Simulation summary

TiSiC2 (P3m1, no. 156), Nb-for-Ti substitution (Nb(Ti)) (site 2 of 3), sublattice concentration 1/9 by PBE (remark: doubtful: the moment doesn't fit the electron count, so bands are partly filled on this k-mesh) -> net spin moment of the cell 0.750 μB, largest spin moment on one atom 0.090 μB
(10-10)-oriented hexagonal close-packed Ru surface, 7.0 Å thin film by PBEsol -> density of states within about 0.2 eV of the Fermi level 1.406 states/eV per atom
(001)-oriented Te surface (Pm-3m, no. 221), 16.0 Å thin film by r²SCAN (remark: doubtful: it includes the strain energy of another functional's geometry) -> surface energy 0.19 J/m2
orthorhombic SnSe (Pnma, no. 62), atomically thin sheet, N = 3 layers by PBE -> calculated smallest direct gap 0.924 eV; vs experiment: bulk SnSe (Pnma): smallest direct gap 1.3 eV
ReK2ICl5 (I4mm, no. 107) by r²SCAN (remark: doubtful: it includes the strain energy of another functional's geometry) -> energy of formation -1.43 eV/atom
SnPbO2 (Pmm2, no. 25), atomically thin sheet, 1L by LDA (remark: doubtful) -> ionization energy 4.84 eV
Au4In4SnSb3 (Amm2) by r²SCAN (remark: doubtful) -> energy of mixing from AuInSn and AuInSb in the Amm2 structure 0.899 meV/atom
In2TeSe, atomically thin sheet by PBE (remark: doubtful) -> ionization energy 5.44 eV
(001)-oriented FeNi surface (Pmma, no. 51), 8.6 Å thin film by PBEsol -> mean distance to the nearest neighbour 2.432 Å, distance between the film's outermost nuclei 6.937 Å, shortest distance between two atoms 2.413 Å
PtSn2S4Se2 (P3m1, no. 156), Sb-for-Se substitution (Sb(Se)) (next to 3 Pt), with 25% antimony by PBE+D3(BJ) -> lattice constant a 3.746 Å, lattice constant c 16.05 Å, mean distance from the doped site to its 3 nearest neighbours 2.616 Å, change in volume per atom -0.289 %
VTaN2 (P-6m2, no. 187), neutral vanadium vacancy (Vac(V)), 36 atoms per supercell by PBEsol -> mean outward shift of the defect site's first shell of neighbours 0.117 Å, largest shift of a host atom 0.166 Å
rock-salt VC, Zr-for-vanadium substitution (Zr(V)), sublattice concentration 1/16 by SCAN -> density of states within about 0.4 eV of the Fermi level 0.517 states/eV per atom
Ru3Al (Immm), (010) surface, 6.5 Å film by optB88-vdW -> work function 5.19 eV
(100)-oriented CuLaSbO surface (P4/nmm, no. 129), 4.1 Å thin film by PW91 -> density of states within about 0.2 eV of the Fermi level 0.655 states/eV per atom
SnSi2Ge3 (P3m1, no. 156) by MACE-MPA-0 (machine-learned potential) -> bulk modulus 69 GPa
(11-20)-oriented TiIn2MgN4 surface (P-6m2, no. 187), 5.3 Å thin film by PBE (remark: doubtful: it includes the strain energy of another functional's geometry) -> surface energy 1.36 J/m2